Simulation summary

scalar-relativistic r²SCAN gives the H–F pair (neutral atoms, isolated) (pair energy minus the sum of the isolated-atom energies, lowest state found) (remark: not checked against measurements) a potential energy of interaction with the atoms 0.25 Å apart of 150.1 eV, a potential energy of interaction with the atoms 0.3 Å apart of 94.96 eV, a potential energy of interaction with the atoms 0.35 Å apart of 60.21 eV, a potential energy of interaction with the atoms 0.4 Å apart of 37.68 eV, a potential energy of interaction with the atoms 0.45 Å apart of 22.80 eV and a potential energy of interaction with the atoms 0.5 Å apart of 12.85 eV.

PBEsol ΔSCF on r²SCAN+rVV10 geometries gives an O atom (bonded to 2 Si and Ti of the surface) of reacted O2 (split into 2 × O (on Si and Ti)) on clean C54-TiSi₂(001) (adsorbed at a surface density of 0.64 × 10¹⁴ per cm²) (remark: its lab check passed, but had no case like this; the thin slab distorts; the surface is metastable, as it has a lower form; other products may be lower) a binding energy of the O 1s photoemission line (zero at the Fermi level, calibrated using one measured line) of 531.54 eV.

scalar-relativistic Hartree-Fock predicts that the V–Sr pair (neutral atoms, isolated) (lowest state identified, atoms colliding head-on, vs. initial relative kinetic energy) (remark: not checked against measurements) has a minimum interatomic separation R_min in a collision at 3 eV of 2.233 angstrom, a minimum interatomic separation R_min in a collision at 10 eV of 1.713 angstrom, a minimum interatomic separation R_min in a collision at 30 eV of 1.381 angstrom, a minimum interatomic separation R_min in a collision at 100 eV of 1.066 angstrom, a minimum interatomic separation R_min in a collision at 300 eV of 0.815 angstrom and a minimum interatomic separation R_min in a collision at 1000 eV of 0.572 angstrom.

transition-state theory on optB88-vdW//r²SCAN+rVV10 gives the reaction [CHO2]* + Hf(NMe2)4 → NMe2* + [CHO2]Hf(NMe2)3 (Hf(NMe2)4 = tetrakis(dimethylamido)hafnium) at a full inhibitor layer of HCOOH (bound by HCOOH + NH2* → CHO2* + NH3; 4.3 per nm²) on a-Si₃N₄ with 4.3 NH₂/nm² and 4.3 NH/nm² (supercell area 1.16 nm², p_gas = 10 Pa) (remark: not checked against measurements; an unconfirmed saddle; its edge-sharing tetrahedra may be unusually reactive; one patch of a glass that a learned potential made; other bonds change too; the slab has a lower form; with estimated vibrations) a log10 of the site-normalized net reaction rate in s⁻¹ at 150 °C, with competing channels neglected of -1.8, a log10 of the site-normalized net reaction rate in s⁻¹ at 250 °C, with competing channels neglected of -2.4 and a log10 of the site-normalized net reaction rate in s⁻¹ at 350 °C, with competing channels neglected of -2.9.

rev-vdW-DF2 predicts that an ordered monolayer of the alcohol C18H38O (R-OH → RO* + H*, R = octadecyl, H* on a surface anion) on bare anatase TiO2(101) (2.58 molecules per nm², 1 per cell) (remark: this kind of calculation missed its lab check; such changes were mostly too negative; protons moved, so the layer isn't quite the equation's product) has a WF shift vs. uncoated substrate (flat-band vacuum-level step) of -1.32 eV.

ωB97M-V//ωB97X-D3(BJ) gives gaseous Ir(MeCp)(C2H4)2 (name: bis(ethylene)(methylcyclopentadienyl)iridium) (remark: not checked against measurements) a vertical IE of 7.44 eV and an adiabatic ionization energy of 6.85 eV.

r²SCAN predicts that Cu at the Rh/β-Si₃N₄ coincidence phase boundary, (111) plane of Rh against (0001) plane of β-Si₃N₄ (solute on an Rh site 0.9 Å from the interface, one per 1.56 nm², 25:3 cell match, 30° rotation, Si₃N₄ strain 2% and 2%) (remark: not checked against measurements; an idealized interface, with no sites tried inside the Si3N4) has an E_seg vs. substitutional solute in bulk Rh (E_seg < 0: segregation favored) of -0.33 eV.

r²SCAN predicts that a Zn atom (bonded to 4 O; 2.84 Å from the defect) at interstitial H (charge -1; as a hydroxyl; nearest metals In at 2.5 Å, In at 2.7 Å, Zn at 2.8 Å, Zn at 2.8 Å and In at 2.9 Å) in a-InGaZnO (In:Ga:Zn = 2:1:1) (remark: not checked against measurements; a learned potential made the glass; the structure isn't a minimum in HSE06; metals trap two of the electrons, and in HSE06 such forms are almost never as stable as charge +1; includes a lasting rearrangement of the glass; without the cell's charged background, about 0.2 eV higher per unit of positive charge; with the core hole its sign may differ) has a Zn 1s binding energy shift in the initial-state approximation, relative to the Zn mean in the pristine film of 0.43 eV and an initial-state ΔBE(Zn 1s) vs. the same atom without the defect of 0.36 eV.

r²SCAN gives the Σ49 (853)[-111] symmetric tilt grain boundary in fcc Al (remark: not checked against measurements) a work of separation W_sep to relaxed, clean crystal surfaces of 1.52 J/m2 and a bulk W_sep on the GB planes of 2.20 J/m2.

HISS gives a V_O complex with 2 N replacing 2 neighboring O, near the a-Al₂O₃/a-InGaZnO₄ interface (in the amorphous InGaZnO₄, 6.4 Å away from interface 1) (remark: one site in one model; the defect moves or rebonds away from this site; a lower structure may be missing; includes a wider rearrangement of the stack; an unsure charge correction; not checked against measurements) a reaction energy of passivation referenced to N₂ and O₂ molecules (exothermic < 0), Fermi level at amorphous InGaZnO₄ mid-gap of 6.72 eV.

r²SCAN+rVV10 predicts that a free-standing fluorite-type CeO₂ (Fm-3m) nanosheet with (111) faces and 5 cation layers (double-sided H₂O adsorption, 5 per side per 51 Å² cell) (remark: the same calculation in HSE06 missed its lab check; some molecules are loosely bound and turn easily; sensitive to the arrangement of H; the k-mesh can miss a band edge) has an average bulk-referenced IP of the two surfaces of 6.28 eV.

B2GP-PLYP-D3(BJ)//ωB97X-D3(BJ) gives the gas-phase DEA reaction RuI₂(CO) + e⁻ → RuI(CO) + I⁻ (remark: not checked against measurements; a ground state's spin is unsure) a minimum energy thermochemically required for the reaction at 0 K of -0.39 eV.

LDA gives perovskite-phase NaTaO₃ ((001) film, 0% biaxial epitaxial strain, Pnma, apc ≤ bpc) (remark: the same calculation in r2SCAN+rVV10 missed its lab check; r2SCAN+rVV10 missed a lab check of how strain shifts anatase's soft mode; the soft mode is very sensitive to the pseudopotentials) a soft-mode frequency along the a axis of 100 cm⁻¹, a soft-mode frequency (E ∥ b) of 113 cm⁻¹, a frequency of the c-polarised soft phonon of 100 cm⁻¹, a proportion of the ionic dielectric response along a arising from the soft phonon of 0.51, a relative contribution of the soft mode to the lattice dielectric constant along b of 0.84 and a soft-mode dielectric strength normalised to the sum over all polar phonons (E ∥ c) of 0.36.

r²SCAN+rVV10 gives a free-standing (111) slab of polar orthorhombic (Pca21) ZrO₂ with 2 cation layers (P along [001], double-sided H₂O adsorption (4 per face) with 1 H⁺ removed at P+ and re-adsorbed at P−, all per 46 Å² cell) (remark: not checked against measurements) an effective coordination number (ECoN) of cation layer 1 from the positive polar face of 6.7 and an effective coordination number (ECoN) of cation layer 2 from the positive polar face of 6.6.

RPBE//rev-vdW-DF2 predicts that CCHCHCHCHCC(a) → CCHCHCCHCC(a) + H(a) on the Mo(110) facet (remark: not checked against measurements) has a reaction energy with each species adsorbed separately of -0.26 eV.

r²SCAN on r²SCAN+rVV10 geometries predicts that a surface Rh atom (bonded to 9 Rh, and to O of the adsorbate; 0.1 Å above the adsorbate-free surface's top heavy atom) beside intact adsorbed SO2 on adsorbate-free Rh (111) facet (adsorbed at a surface density of 1.01 × 10¹⁴ per cm²) has a Bader effective charge of rhodium in the ground state of 0.17 e and a Q_Bader of Rh (final state, incl. core-hole charge) of 0.03 e.